Calculated properties

binary-encounter-Bethe (BEB) theory on G0W0 levels//ωB97X-D3(BJ) predicts that gaseous Cr(CO)3 (name: tricarbonylchromium) (remark: not checked against measurements; a ground state's spin is unsure) has a total electron ionization cross section at 8 eV of 0.273 Å², a total electron ionization cross section at 10 eV of 0.914 Å², a total electron ionization cross section at 12 eV of 1.54 Å², a total electron ionization cross section at 15 eV of 2.36 Å², a total electron ionization cross section at 20 eV of 4.75 Å² and a total electron ionization cross section at 30 eV of 8.76 Å². binary-encounter-Bethe (BEB) theory on G0W0 levels//ωB97X-D3(BJ) gives gaseous MoO(NMe2) (name: (dimethylamido)oxomolybdenum) (remark: not checked against measurements) a total electron ionization cross section at 8 eV of 0.0783 Å², a total electron ionization cross section at 10 eV of 0.677 Å², a total electron ionization cross section at 12 eV of 1.53 Å², a total electron ionization cross section at 15 eV of 3.30 Å², a total electron ionization cross section at 20 eV of 6.61 Å² and a total electron ionization cross section at 30 eV of 11.2 Å². binary-encounter-Bethe (BEB) theory on G0W0 levels//ωB97X-D3(BJ) predicts that gaseous Ge2 (name: digermanium) (remark: not checked against measurements) has a total electron ionization cross section at 8 eV of 0.111 Å², a total electron ionization cross section at 10 eV of 1.62 Å², a total electron ionization cross section at 12 eV of 3.04 Å², a total electron ionization cross section at 15 eV of 4.86 Å², a total electron ionization cross section at 20 eV of 7.05 Å² and a total electron ionization cross section at 30 eV of 9.07 Å². binary-encounter-Bethe (BEB) theory on G0W0 levels//ωB97X-D3(BJ) gives gaseous Cu(CNMe) (name: (methyl isocyanide)copper) (remark: not checked against measurements) a total electron ionization cross section at 8 eV of 1.10 Å², a total electron ionization cross section at 10 eV of 1.93 Å², a total electron ionization cross section at 12 eV of 2.73 Å², a total electron ionization cross section at 15 eV of 3.82 Å², a total electron ionization cross section at 20 eV of 5.77 Å² and a total electron ionization cross section at 30 eV of 8.63 Å². binary-encounter-Bethe (BEB) theory on G0W0 levels//ωB97X-D3(BJ) predicts that gaseous W(CO)5(PH3) (name: pentacarbonyl(phosphine)tungsten) (remark: not checked against measurements) has a total electron ionization cross section at 8 eV of 0.0888 Å², a total electron ionization cross section at 10 eV of 1.30 Å², a total electron ionization cross section at 12 eV of 2.45 Å², a total electron ionization cross section at 15 eV of 4.30 Å², a total electron ionization cross section at 20 eV of 9.52 Å² and a total electron ionization cross section at 30 eV of 17.6 Å². binary-encounter-Bethe (BEB) theory on G0W0 levels//ωB97X-D3(BJ) predicts that gaseous V(NH2)4 (name: tetraamidovanadium) (remark: not checked against measurements) has a total electron ionization cross section at 8 eV of 0.00247 Å², a total electron ionization cross section at 10 eV of 0.378 Å², a total electron ionization cross section at 12 eV of 1.44 Å², a total electron ionization cross section at 15 eV of 3.40 Å², a total electron ionization cross section at 20 eV of 6.89 Å² and a total electron ionization cross section at 30 eV of 11.6 Å². binary-encounter-Bethe (BEB) theory on G0W0 levels//ωB97X-D3(BJ) predicts that gaseous ReO(NH2) (name: amidooxorhenium) (remark: not checked against measurements) has a total electron ionization cross section at 8 eV of 0.0661 Å², a total electron ionization cross section at 10 eV of 0.586 Å², a total electron ionization cross section at 12 eV of 1.32 Å², a total electron ionization cross section at 15 eV of 2.68 Å², a total electron ionization cross section at 20 eV of 4.91 Å² and a total electron ionization cross section at 30 eV of 7.77 Å².